Calculated properties

the reaction SiCl3F* → SiCl2F* + Cl* on Ni/Si-terminated NiSi(010) (axes b < a < c) / optB88-vdW//rev-vdW-DF2 (remark: not checked against measurements) / ΔEr (each adsorbed species calculated separately) -1.09 eV
the reaction Al(CH3)3* → Al(CH3)2* + CH3* on Al-terminated γ-TiAl(110) precovered with 3.7 CH3CH(CH3)O per nm², 1.37 nm² cell / RPBE//rev-vdW-DF2 (remark: the layer rearranges into a higher form than its reference, and a lower one may exist; the search may have missed a lower arrangement of the layer; the barrier may be far too high, as the top wasn't joined to the reactant; no saddle, as the path falls straight to the products) / peak energy of the proposed pathway relative to the adsorbed products at infinite separation 1.48 eV / maximum energy along the proposed reaction path, relative to the gas-phase reactant 1.95 eV
dinickel silicide (space group Pnma), boron interstitial defect, B₂H₆/H₂ atmosphere at 1 bar per gas, in the absence of compound formation / PBEsol on rescaled r2SCAN geometries (remark: not checked against measurements) / log10 of the boron solubility (atoms per host atom) at 100 °C -21.2 / log10 of the boron solubility (atoms per host atom) at 400 °C -9.6 / log10 of the boron solubility (atoms per host atom) at 800 °C -4.0
C (space group Fd-3m), Mg on C's site next to Sn on C's site, charge -1, spin 1/2, about C1 symmetry, nucleus: C with 4 C at 1.45 to 1.65 Å and 1 Mg at 1.84 Å, 3.07 Å from the atom with the most spin / DD-PBE0 on HSE06 geometries / isotropic ¹³C hyperfine coupling constant -14.9 MHz / dipolar part of the ¹³C hyperfine interaction, (A∥ − A_iso)/2 1.65 MHz / integrated spin magnetization in the atom's Voronoi volume 0.011 electrons
SiCl₄* dissociation to SiCl₃* + Cl* over Ti-precovered (17.6 nm⁻²), Si-terminated C54-TiSi₂(111), 1.36 nm² of surface per periodic cell / optB88-vdW//rev-vdW-DF2 (remark: the same calculation in rev-vdW-DF2 missed its lab check on clean surfaces' barriers; no saddle, as the path falls straight to the products; a reactant or product has no intact minimum; further bonds break past the saddle) / maximum energy along the proposed reaction path, relative to the gas-phase reactant -0.68 eV
Ti(CH₃)Cl₃ adsorbed on an aluminum-terminated Al₃Ti(110) slab precovered with 17.1 hydrogen atoms per nm², 1.4 nm² of surface per periodic cell / r2SCAN+rVV10//rev-vdW-DF2 (remark: the same calculation in rev-vdW-DF2 missed its lab check on clean surfaces; the search may have missed a lower arrangement of the layer) / adsorption energy E_ads (negative = bound) -1.09 eV
one-third dissociated H₂S monolayer on zinc-blende ZnS(110) (one molecule per surface Zn, fragments SH and H), band of the Mo-O stretch of O bonded to Mo (the lower in wavenumber of 2 such; one mode per cell) at the reacting site after the step S-H* + MoO2Cl2 → S-MoO2Cl* + HCl, cell covering 1.2 square nanometres / PBEsol (remark: not checked against measurements; the product may have lower forms) / IR intensity per cell with the field normal to the surface 6.4 km/mol
Zn diffusion along the coincidence interface of Rh(111) with Al-terminated α-Al₂O₃(0001), 3:1 lattice match, 30° rotation, strains of -2.2% and -2.2% in Al₂O₃ / r2SCAN (remark: this method missed its lab check; an idealized interface; the cell's two interfaces act on each other across the thin layer) / ΔE for moving the solute from its most stable bulk Rh site to the segregation site (negative = downhill) -0.29 eV
gas-phase proton-transfer reaction SiCl(CH₃)₂(NH₂) + NH₃ → SiCl(CH₃)(NH₂)₂ + CH₄ / r2SCAN-D4//ωB97X-D3(BJ) (remark: the same calculation in ωB97M-V missed its lab check on activation energies) / enthalpy barrier at 298 K with respect to the free reactants on the singlet potential energy surface 156.6 kJ/mol
beta-trisilicon tetranitride, scandium replacing silicon, charge 0, spin 1/2, about Cs symmetry, nucleus: Sc with 4 N at 1.97 to 2.06 Å, part of the defect, 2.06 Å from the atom with the most spin / HSE06 / integrated spin magnetization in the atom's Voronoi volume -0.006 electrons / s contribution to the site's PAW-sphere spin magnetisation -0.002 electrons / local p-channel spin population (PAW-sphere projection) 0.001 electrons / Nd↑ − Nd↓ in the atom's PAW sphere -0.009 electrons
HBr adsorbed on bare amorphous Al2O3, coverage 0.90 per nm², reacted: split into Br (on Al) and H (on O), 1 Br-H bond opened / ωB97M-V//r2SCAN+rVV10 (remark: not checked against measurements; one small patch, and a learned potential made the glass; other products may be lower) / reactive adsorption energy E_ads vs. gas-phase adsorbate (more negative = stronger binding) -2.35 eV
tetragonal SrTiO3 (space group I4/mcm), Co on Ti's site, charge -2, spin 3/2, about Ci symmetry, nucleus: Ti with 6 O at 1.82 to 2.05 Å, 3.85 Å from the atom with the most spin, mean of 2 alike / r2SCAN on HSE06 geometries (remark: some of the distortion may be the host's own) / integrated spin magnetization in the atom's Voronoi volume 0.007 electrons
amorphous MgAl2O4, one triplet O2 molecule, at one cell's bottleneck, in a ring of 3 Al, 2 Mg and 5 O atoms, centred 1.61 Å from the nearest atom of the undisturbed glass, closest contact O to O 2.21 Å / PBE0-D3(BJ) on r2SCAN+rVV10 geometries (remark: not checked against measurements; a learned potential made the glass; bonds of the glass change; the search can miss sites where the gas takes an electron or reacts; for the intact gas, which may also react with the glass; the gas is partly an ion, which semilocal DFT favours; a lower path may be missing) / ETS − E_gas for permeation (TS: highest point of the easiest path through the glass, gas: free-gas reference state) 3.63 eV / migration barrier from the lowest-energy site to the highest saddle point on the most favorable path through the glass 3.05 eV
amorphous Ga2O3, O atom (bonded to 3 Ga; 2.59 Å from the defect) (the lower in coupling of 2 such) at an O vacancy holding one H (charge -1; as H on metal; the missing O was bonded to 3 Ga; nearest metals Ga at 1.9 Å, Ga at 2.0 Å, Ga at 2.2 Å, Ga at 3.0 Å and Ga at 3.2 Å) / HSE06 on r2SCAN geometries (remark: such values missed their lab check; a learned potential made the glass; metals trap two of the electrons) / ¹⁷O NMR quadrupolar coupling parameter C_Q 5.13 MHz
the reaction CCCHCC* → CCHCC* + C* on Al/Ru-terminated RuAl(110) / RPBE//rev-vdW-DF2 (remark: not checked against measurements) / ΔEr (each adsorbed species calculated separately) -0.33 eV
amorphous In-Zn mixed oxide with a molar In-to-Zn ratio of 1:3, O atom (bonded to 1 In and 2 Zn at 1.95 to 2.12 Å), quenched structure 7, no defects / r2SCAN with semicore states (remark: such values missed their lab check; a learned potential made the glass; the sign means little, as η is near 1) / ¹⁷O NMR quadrupolar coupling parameter C_Q -2.27 MHz